compound  symmetry  case  method  remark  result
YPd7Si2  I4/mmm  (100) surface, 6.0 Å film  HSE06  -  electronic density of states near the Fermi level (within about 0.2 eV) 0.291 states/eV per atom
SiO2  P1  Nb substituting for Si (site 2 of 4), 12.5% Nb  HSE06  doubtful: differences from other cells or methods may come from unequal k-meshes, smearings or other settings  maximum site-projected spin moment 0.479 μB